DFT results

[DFT (PBEsol)] HZO [Pc], migration of the S interstitial, an ordered alloy, path: the lowest for long-range travel along one line, charge +2 (remark: a rival form or path lies close; not checked against measurements): ΔVm (> 0 if the migration barrier rises under compression) = 7.2 Å3, ∂Em/∂ε_biax in the (001) plane, tensile strain positive = -248 meV/%, strain sensitivity of the diffusion (migration) barrier, ∂Em/∂ε, uniaxial stress along [100], tension positive = -110 meV/%
[r2SCAN meta-GGA] Σ5 (310)[001] symmetric tilt grain boundary in bcc Ta (remark: may depend on the cell's size): radius of the largest interstitial hole, to the nearest nucleus = 2.14 Å
[LAK on r2SCAN geometries] low-density amorphous InGaZnO4 (5.53 g/cm³), O atom (bonded to 1 In, 1 Ga and 1 Zn; 2.85 Å from the defect) at an O vacancy holding one H (charge +1; as H on metal; the missing O was bonded to 1 In and 2 Ga; nearest metals Ga at 1.7 Å, In at 2.2 Å, Ga at 2.5 Å, Zn at 3.0 Å and Ga at 3.5 Å) (remark: such values missed their lab check; a learned potential made the glass): ¹⁷O quadrupolar coupling constant C_Q = -4.20 MHz
[ωB97M-V//ωB97X-D3(BJ)] gas-phase dissociation GaMe2(hfac)⁺ → GaMe(hfac)⁺ + CH3, hfac: hexafluoroacetylacetonato (remark: not checked against measurements): dissociation energy at 0 K = 0.66 eV